With DD-r²SCAN, we obtain for an As atom occupying an O lattice site (As$_{\mathrm{O}}$) in baddeleyite-type HfO$_{2}$ (at the O site with 3 Hf neighbors (average distance 2.08 Å), spin moment 1 μB in the 0 charge state and 0 μB in the -1 charge state) (remark: one charge is never the lowest (negative U); such values missed their lab check) a vertical optical emission energy, conduction band to defect, charge 0 before capture of 1.66 eV and a vertical electron photoionization energy of the defect in charge state -1 of 3.58 eV.

With HSE06+rVV10 on r²SCAN+rVV10 geometries, we obtain for single Cr atom on freestanding h-BN monolayer with a 21.8° tilt grain boundary of pentagon-heptagon (5-7) pairs containing N-N bonds (remark: not checked against measurements) a cross-layer diffusion barrier from the global-minimum site of 2.56 eV.

Calculations on the reaction Ru(tmm)(CO)3 → C7H5O3Ru* + H* (by C-H scission; Ru(tmm)(CO)3 = tricarbonyl(trimethylenemethane)ruthenium) at a full inhibitor layer of 2,2,6,6-tetramethyl-3,5-heptanedione (enol) (bound by Hthd → C11H19O2* + ½ H2; 1.9 per nm²) on bare ruthenium(0001) (1.57 nm² supercell, gas pressure 10 Pa) with transition-state theory on optB88-vdW//r²SCAN+rVV10 (remark: not checked against measurements; an unconfirmed saddle; assumes that the H is carried off; the inhibitors move aside, over an unknown barrier; the top may be a constrained point on the way into the layer; with estimated vibrations) yield a log10 of the site-normalised net rate (s⁻¹) at 150 °C, parallel reactions not considered of -21.3, a log10 of the site-normalised net rate (s⁻¹) at 250 °C, parallel reactions not considered of -17.5 and a log10 of the site-normalised net rate (s⁻¹) at 350 °C, parallel reactions not considered of -14.8.

With transition-state theory on optB88-vdW//r²SCAN+rVV10, we obtain for the reaction EtSH → C2H5S* + H* (by C-H scission; EtSH = ethanethiol) on bare Mo(110) (1.12 nm² cell, gas at 10 Pa) (remark: r2SCAN+rVV10 missed its lab check on sticking probabilities; with estimated vibrations) a log10 of the surface reaction rate constant relative to the adsorbed state, k in s⁻¹, T = 250 °C of 6.3.

Calculations on N_i in an m-HfO$_{2}$(001) stack with Ti$_{3}$AlC(001) electrodes on both sides (interface 1, outermost electrode plane, sheet density 7.5×10¹³ cm⁻²) with r2SCAN meta-GGA (remark: one site in one model; not checked against measurements) yield a formation energy at the Fermi energy of the electrode, using the N$_{2}$ molecule as the chemical potential reference of -2.76 eV.

With r2SCAN meta-GGA, we obtain for polar orthorhombic (Pca21) Hf$_{0.5}$Zr$_{0.5}$O$_{2}$ with Ti on 6.25% of the cation sites ((111)-oriented film, ε = -2% (biaxial), one Hf$_{15}$Zr$_{15}$Ti$_{2}$O$_{64}$ special quasirandom structure, monodomain, x1 along the long cell axis, x3 along P referenced to fluorite) (remark: not checked against measurements) an elastic tensor component C$_{44}$ of 91 GPa, an elastic tensor component C$_{55}$ of 94 GPa and an elastic tensor component C$_{66}$ of 135 GPa.

With HSE06-D3(BJ)//r²SCAN+rVV10 with a ωB97M-V cluster correction, we obtain for the reaction Ge (second layer) + Si (top layer) → Ge (top layer) + Si (second layer) (direct exchange between the top two layers; the two bonded atoms swap places directly, with no adatom or vacancy to help) on H-covered Si(001)-2×1, strained by −1.5% in its plane (2.29 nm² cell) (remark: not checked against measurements) a reaction energy ΔE of 0.13 eV.

Calculations on an O vacancy with added 2 H near the interface of orthorhombic Hf0.5Zr0.5O2(100) on amorphous SiO2 (in o-Hf$_{0.5}$Zr$_{0.5}$O$_{2}$, 0.7 Å away from interface 1) with HSE06 hybrid DFT (remark: one site in one model; the passivant doesn't stay bonded at the defect; its depth differs with its charge; this method missed its lab check) yield an A$_{iso}$(91Zr) of the atom with the highest spin population, q = +3 of -194.4 MHz.

Calculations on acetic acid adsorbed on disordered RuO2 layer on Ru(0001), with 3.8 OH per nm² (a model of ruthenium's native oxide) (1.57 nm² cell) with r²SCAN+rVV10 (remark: one patch of a glass that a learned potential made) yield a supercell dipole moment change due to adsorption, positive when the positive end points to the vacuum of 0.32 e Å, a ΔΦ of -0.36 eV, a ΔE$_{ZPE}$ of adsorption of 0.04 eV and a ΔS$_{ads}$ (harmonic, 250 °C, 1 bar) of -180 J/(mol K).

Calculations on bcc Mo(100) with a thin TaN capping layer made by melt-quenching (layer areal density 44 atoms/nm², average of 2 samples, 159 Å² in-plane cell) with r²SCAN + Boltzmann transport (remark: this method missed its lab check; a learned potential made the layer; the bare face reconstructs in this cell) yield a diffusivity of surface scattering, 1 - p (0 if perfectly specular) of 0.695 and a slope of film resistivity versus inverse thickness per surface, thick-film limit of 8.90 μΩ cm nm.

Calculations on gaseous WO2(NH2) (name: amidodioxotungsten) with ωB97X-D3(BJ) yield a central atom–ligand distance d(W–O) of 1.709 angstrom, a R_W–N of 1.943 angstrom, a N–W–O angle of 118 deg and a θ_O-W-O of 116 deg.

With r²SCAN on HSE06 geometries, we obtain for the vacancy-Cu pair (V$_{\mathrm{Zn}}$–Cu$_{\mathrm{Zn}}$) in ZnO (charge +1, spin 2, about C1 symmetry, nucleus: O with 1 Cu at 1.90 Å and 3 Zn at 2.01 to 2.03 Å, 1.9 Å from the atom with the most spin, mean of 2 alike) (remark: the ground state is unsure; sensitive to the k-mesh) an electric quadrupole interaction constant eQV_zz/h of O-17 of -3.56 MHz and a N↑ − N↓ in the atom's Voronoi cell of 0.207 electrons.

Calculations on Ti in place of one Al atom 5.5 Å below the Al-terminated γ-TiAl(110) surface (indices of the four-atom cell) with r²SCAN+rVV10 on rescaled rev-vdW-DF2 geometries (remark: the same calculation in rev-vdW-DF2 missed its lab check on pure metals; the slab may have a lower magnetic state) yield a formation energy of substitutional Ti on the Al site (referenced to the elemental solids) of 1.11 eV.

Calculations on an F atom (bonded to Mo; F-Mo 1.85 Å) of intact adsorbed MoF6 on clean (111) surface of rhodium (surface concentration Γ = 1.01 nm⁻²) with r²SCAN ΔSCF on r²SCAN+rVV10 geometries (remark: its lab check passed, but had no case like this) yield a binding energy of the F 1s photoemission line (zero at the Fermi level, calibrated using one measured line) of 683.41 eV.

With r²SCAN ΔSCF, we obtain for an O atom (bonded to 3 Hf at 2.08 to 2.27 Å; 2.3 Å from the defect's centre; 4.7 Å into the monoclinic HfO2(010) from the electrode's outer plane) at an O vacancy (4.3 Å into the monoclinic HfO2(010) from the electrode's outer plane) in a stack of O-enriched TiN(001)/monoclinic HfO$_{2}$(010)/TiN(001) heterostructure (O excess of 3.7 nm⁻²) (remark: atoms' shifts narrowly missed their lab check; one small model of the interface; includes a wider rearrangement of the stack; the shift's zero is unsure by a few tenths of an eV) an O 1s XPS chemical shift relative to the average binding energy 3–5.5 Å from the metal electrode in defect-free monoclinic HfO$_{2}$(010) of 0.03 eV.

With RPA+rSE@PBEsol//r²SCAN+rVV10, we obtain for acetylacetone (enol) adsorbed on hydroxylated monoclinic ZrO2(-111), with 4.5 bridging OH per nm² (coverage 0.75 per nm², intact) (remark: not checked against measurements; at best metastable, as a reacted form is lower in r2SCAN+rVV10; a bond of the surface opens) an electronic adsorption energy ΔE$_{ads}$, exothermic negative of -1.29 eV.